Calculated properties

Formula	Case	Functional	Remark	Result
solid Fe(C5H4Cl)2 (C5H4Cl has SMILES Clc1cc[cH-]c1)	molecular crystal, space group C2/c, 2 formula units per primitive cell	r2SCAN-D4//rev-vdW-DF2	the same calculation in rev-vdW-DF2 missed its lab check on differences between like compounds; melting and decomposition are ignored; this method overstates metal-organics' vapor pressures, on average over tenfold	log10 of the vapor pressure in Pa (25 °C) 1.1; log10 of the vapor pressure in Pa (50 °C) 2.3; log10 of the vapor pressure in Pa (100 °C) 4.1; log10 of the vapor pressure in Pa (150 °C) 5.4; sublimation temperature at a vapor pressure of 1 Torr 320 K
solid Ti(C15H39N4Si3)(NHtBu) (C15H39N4Si3 has SMILES C[Si](C)(C)[N-]CCN(CC[N-][Si](C)(C)C)CC[N-][Si](C)(C)C)	molecular crystal, space group Cc, 2 formula units per primitive cell, hypothetical packing copied from the Zr analogue, an ordered model of a disordered crystal	r2SCAN-D4//rev-vdW-DF2	the same calculation in rev-vdW-DF2 missed its lab check on differences between like compounds; melting and decomposition are ignored; this method overstates metal-organics' vapor pressures, on average over tenfold	log10 of the vapor pressure in Pa (25 °C) -3.0; log10 of the vapor pressure in Pa (150 °C) 3.0; log10 of the vapor pressure in Pa (200 °C) 4.5; log10 of the vapor pressure in Pa (250 °C) 5.7; sublimation temperature at a vapor pressure of 1 Torr 399 K
solid Fe(C14H15)(C5Me5) (C14H15 has SMILES Cc1c2c(c(C)[c-]3cccc13)CCC2)	molecular crystal, space group P-1, 2 formula units per primitive cell	r2SCAN-D4//rev-vdW-DF2	the same calculation in rev-vdW-DF2 missed its lab check on differences between like compounds; melting and decomposition are ignored; this method overstates metal-organics' vapor pressures, on average over tenfold	log10 of the vapor pressure in Pa (25 °C) -2.9; log10 of the vapor pressure in Pa (125 °C) 2.2; log10 of the vapor pressure in Pa (175 °C) 3.9; log10 of the vapor pressure in Pa (225 °C) 5.2; sublimation temperature at a vapor pressure of 1 Torr 396 K
solid Mn(C5H4tBu)2	molecular crystal, space group P21/c, 2 formula units per primitive cell	PBE0-D4//rev-vdW-DF2	the same calculation in rev-vdW-DF2 missed its lab check on differences between like compounds; melting and decomposition are ignored; this method overstates metal-organics' vapor pressures, on average over tenfold	log10 of the vapor pressure in Pa (25 °C) 1.8; log10 of the vapor pressure in Pa (50 °C) 3.0; log10 of the vapor pressure in Pa (100 °C) 4.8; log10 of the vapor pressure in Pa (150 °C) 6.3; sublimation temperature at a vapor pressure of 1 Torr 305 K
solid V(C5H5)2F	molecular crystal, space group P2/c, 4 formula units per primitive cell	r2SCAN-D4//rev-vdW-DF2	the same calculation in rev-vdW-DF2 missed its lab check on differences between like compounds; melting and decomposition are ignored; this method overstates metal-organics' vapor pressures, on average over tenfold	log10 of the vapor pressure in Pa (25 °C) -0.7; log10 of the vapor pressure in Pa (50 °C) 0.5; log10 of the vapor pressure in Pa (100 °C) 2.6; log10 of the vapor pressure in Pa (150 °C) 4.1; sublimation temperature at a vapor pressure of 1 Torr 361 K
solid Pd(C12H28NP2Te2)2 (C12H28NP2Te2 has SMILES CC(C)P(=[Te])(N=P([Te-])(C(C)C)C(C)C)C(C)C)	molecular crystal, space group P-1, 1 formula unit per primitive cell	PBE0-D4//rev-vdW-DF2	the same calculation in rev-vdW-DF2 missed its lab check on differences between like compounds; melting and decomposition are ignored; this method overstates metal-organics' vapor pressures, on average over tenfold; a very soft mode may overstate the entropy and pressure	log10 of the vapor pressure in Pa (25 °C) -15.2; log10 of the vapor pressure in Pa (350 °C) 3.1; log10 of the vapor pressure in Pa (400 °C) 4.3; log10 of the vapor pressure in Pa (450 °C) 5.3; sublimation temperature at a vapor pressure of 1 Torr 589 K
solid Al2(C7H17N2O)2(Me)4 (C7H17N2O has SMILES CN(C)CC([O-])CN(C)C)	molecular crystal, space group P-1, 1 formula unit per primitive cell, hypothetical packing copied from the In analogue, an ordered model of a disordered crystal	PBE0-D4//rev-vdW-DF2	the same calculation in rev-vdW-DF2 missed its lab check on differences between like compounds; melting and decomposition are ignored; this method overstates metal-organics' vapor pressures, on average over tenfold	log10 of the vapor pressure in Pa (25 °C) 1.3; log10 of the vapor pressure in Pa (75 °C) 3.8; log10 of the vapor pressure in Pa (125 °C) 5.7; log10 of the vapor pressure in Pa (175 °C) 7.1; sublimation temperature at a vapor pressure of 1 Torr 312 K
solid Mn2(C7H12N3)2(C5H5)2 (C7H12N3 has SMILES C1CN=C2[N-]CCCN2C1)	molecular crystal, space group P-1, 1 formula unit per primitive cell	r2SCAN-D4//rev-vdW-DF2	the same calculation in rev-vdW-DF2 missed its lab check on differences between like compounds; melting and decomposition are ignored; this method overstates metal-organics' vapor pressures, on average over tenfold; the crystal's bond lengths may be wrong, to judge by measurements; a very soft mode may overstate the entropy and pressure	log10 of the vapor pressure in Pa (25 °C) -9.3; log10 of the vapor pressure in Pa (200 °C) 1.2; log10 of the vapor pressure in Pa (250 °C) 2.9; log10 of the vapor pressure in Pa (300 °C) 4.3; sublimation temperature at a vapor pressure of 1 Torr 500 K
solid Er2(OtBu)2(C5H5)4	molecular crystal, space group P21/c, 2 formula units per primitive cell	rev-vdW-DF2	this method missed its lab check on differences between like compounds; melting and decomposition are ignored; this method overstates metal-organics' vapor pressures, on average over tenfold; a very soft mode may overstate the entropy and pressure; this functional's sublimation energies depend on the pseudopotentials	log10 of the vapor pressure in Pa (25 °C) -11.7; log10 of the vapor pressure in Pa (225 °C) 0.6; log10 of the vapor pressure in Pa (275 °C) 2.2; log10 of the vapor pressure in Pa (325 °C) 3.6; sublimation temperature at a vapor pressure of 1 Torr 545 K
solid Mg2(thd)2(dmamp)2	molecular crystal, space group P-1, 1 formula unit per primitive cell	PBE0-D4//rev-vdW-DF2	the same calculation in rev-vdW-DF2 missed its lab check on differences between like compounds; melting and decomposition are ignored; this method overstates metal-organics' vapor pressures, on average over tenfold; a very soft mode may overstate the entropy and pressure	log10 of the vapor pressure in Pa (25 °C) -2.8; log10 of the vapor pressure in Pa (150 °C) 4.3; log10 of the vapor pressure in Pa (200 °C) 6.0; log10 of the vapor pressure in Pa (250 °C) 7.4; sublimation temperature at a vapor pressure of 1 Torr 375 K
solid Al2Ni(acac)4(OiPr)4	molecular crystal, space group Ccce, 2 formula units per primitive cell	PBE0-D4//rev-vdW-DF2	the same calculation in rev-vdW-DF2 missed its lab check on differences between like compounds; melting and decomposition are ignored; this method overstates metal-organics' vapor pressures, on average over tenfold; a very soft mode may overstate the entropy and pressure	log10 of the vapor pressure in Pa (25 °C) -6.4; log10 of the vapor pressure in Pa (200 °C) 3.9; log10 of the vapor pressure in Pa (250 °C) 5.6; log10 of the vapor pressure in Pa (300 °C) 6.9; sublimation temperature at a vapor pressure of 1 Torr 429 K
solid Zr(C6H10NO)2(NEt2)2 (C6H10NO has SMILES CN=C(C)C=C(C)[O-])	molecular crystal, space group C2/c, 2 formula units per primitive cell	PBE0-D4//rev-vdW-DF2	the same calculation in rev-vdW-DF2 missed its lab check on differences between like compounds; melting and decomposition are ignored; this method overstates metal-organics' vapor pressures, on average over tenfold	log10 of the vapor pressure in Pa (25 °C) -0.1; log10 of the vapor pressure in Pa (100 °C) 3.7; log10 of the vapor pressure in Pa (150 °C) 5.5; log10 of the vapor pressure in Pa (200 °C) 6.8; sublimation temperature at a vapor pressure of 1 Torr 338 K